Crystal & Symmetry & Case & Theory & Remark & Result & observed \\
\hline
gallium vanadate & I-4 & under 2 GPa & HSE & doubtful: two programs disagree under PBEsol & atomic volume 17.3 Å^3/atom & - \\
In2AlAsSb2 & P3m1 & +2% biaxial strain in the (0001) plane & r²SCAN & - & softest optical mode frequency at q = 0 (negative if unstable) 26.22 cm⁻¹ & - \\
rock-salt NaBr & Fm-3m & +2% uniaxial strain along [110] & GW (G0W0 from PBE) & - & theoretical smallest valence-to-conduction band gap at the same k-point 6.664 eV & unstrained NaBr (NaCl structure, Fm-3m): band gap 7.5 eV (approximate value) \\
Cs$_{2}$AgAs & Cmcm & - & r²SCAN & - & static k value 11.6 & - \\
TaRuCoCu & F-43m & - & HSE & doubtful: it includes the strain energy of another functional's geometry & E$_{form}$ 0.03 eV per atom & - \\
CuGa$_{2}$AsS$_{2}$ & I-4m2 & - & r²SCAN & - & atomic volume 20.0 Å^3/atom & - \\
AgMn$_{2}$InTe$_{4}$ & I-42m & - & r²SCAN & - & E$_{form}$ -0.49 eV per atom & - \\
Ti$_{2}$Ni & I4/mmm & biaxially strained by +2.4% in the (001) plane & HISS & - & softest optical mode frequency at q = 0 (negative if unstable) 161.7 cm⁻¹ & - \\
Li$_{2}$HgBr$_{2}$I$_{2}$ & P1 & - & GGA-PBEsol & without LO-TO splitting & top zone-centre optical mode 346 cm⁻¹ & - \\
Ti2In & P63/mmc & - & vdW-DF3-opt2 & - & theoretical band gap E$_{g}$ 0.00 eV & - \\
Ba$_{2}$SrRuO$_{6}$ & I4/m & biaxially strained by -0.5% in the (001) plane & PET-OMat-S (machine-learned potential) & not the ground state & elastic strain energy 0.441 meV/atom; mean biaxial stress (tension positive) -0.890 GPa & - \\
Ba$_{2}$ZnIn & P4/mmm & - & HSE & - & N(E) within ~0.2 eV of E$_{F}$ 0.629 states/eV per atom; average electron speed at the Fermi level 4.201 10⁵ m/s; arithmetic mean of the Voigt and Reuss shear moduli 15.68 GPa; Young's modulus (Voigt–Reuss–Hill average) 37.93 GPa; elastic stiffness constant C$_{11}$ 44.44 GPa; elastic stiffness constant C$_{12}$ 5.93 GPa & - \\